HSE06 gives interstitial C in Al8SbAs7 (space group F-43m) (an ordered alloy) (remark: a charge may not be stable; a lower state may be missing; this method missed its lab check) a lower end of the stable charge-state range of -2 e.
RPBE gives hafnium monocarbide (space group Fm-3m) (under uniaxial tension along [110], all other stress components relaxed) (remark: past the first instability in r2SCAN) a true axial stress σ_t under 17.5% tensile strain of 46.5 GPa, a true axial stress σ_t under 20% tensile strain of 49.3 GPa, a true axial stress σ_t under 22.5% tensile strain of 51.3 GPa, a true axial stress σ_t under 25% tensile strain of 52.3 GPa, a true axial stress σ_t under 27.5% tensile strain of 52.8 GPa and a true axial stress σ_t under 30% tensile strain of 52.7 GPa.
PBE0-D3(BJ)/SMD//B3LYP-D4 with 12 explicit outer waters gives the aqueous-phase conversion of [Ce(C2H6O7P2)(H2O)6]⁺ to [Ce(C2H5O7P2)(H2O)6] with release of H⁺ (ligand, in any protonation state: 1-hydroxyethane-1,1-diphosphonate) (remark: the same calculation in ωB97M-V/SMD missed its lab check; the method's mean absolute error on like measurements is 2.2 log units) a pK_a at 25 °C of 3.4.
LC-ωPBE-D3(BJ)/SMD//B3LYP-D4 with no outer waters predicts that the aqueous conversion of [Sn(SO4)(OH)(H2O)2]⁻ (distorted seesaw, singlet, ligand bound by 1 sulfuryl O) to [Sn(SO4)(OH)]⁻ (trigonal pyramidal, singlet, ligand bound by 2 sulfuryl O) (balanced by liquid water; ligand, in any protonation state: sulfate) (remark: not checked against measurements) has a standard Gibbs energy change at 25 °C of -13.6 kJ/mol.
r2SCAN+rVV10 on rev-vdW-DF2 geometries gives an ordered monolayer of the phosphonic acid C6H7O3P (R-PO(OH)2 → RPO3H* + H*, R = phenyl, H* on a surface anion) on pristine GaN(10-10) (molecules packed at 3.04 per nm², 1 to a cell) (remark: this kind of calculation missed its lab check; such changes were mostly too negative; protons moved, so the layer isn't quite the equation's product) a ΔΦ (vacuum level shift, no band bending) of 0.41 eV.
PBEsol on r2SCAN geometries gives diffusion of interstitial Pd in tungsten monocarbide (space group P-6m2) (remark: not checked against measurements) a barrier to migration parallel to the (001) plane of 1.65 eV, an upper bound on the migration barrier for three-dimensional diffusion of 3.98 eV and a solution energy at the highest saddle point, relative to bulk Pd of 12.86 eV.
r2SCAN-D4/SMD//B3LYP-D4 predicts that the attack of HF2⁻ on SiF3-OZr(OH)3 (a cluster representing zirconium silicate) that breaks the Si–O bond in water (with 3 extra explicit water molecules and 1 M etchant, via an associative route) (remark: this method missed its lab check; includes the metal's uptake of water; the metal may hold too few waters; forms with a further bridge, which can be much lower, were left out) has a relative Gibbs energy of intermediate 3 (adduct, 25 °C, separated reactants = 0) of -87.2 kJ/mol, a TS4 Gibbs energy ΔG referenced to the separate reactants at 25 °C (Si–O bond rupture) of -34.0 kJ/mol and a ΔG of the product complex vs. separated reactants (25 °C) of -48.3 kJ/mol.
HSE06 predicts that Ga substituting for Si complexed with Ga substituting for Si in α-quartz silicon dioxide (space group P3221) (charge -1, spin 1/2, about C1 symmetry, nucleus: O with 1 Si at 1.59 Å and 1 Ga at 1.78 Å, 2.84 Å from the atom with the most spin) has an integrated p spin density inside the atomic PAW sphere of 0.017 electrons.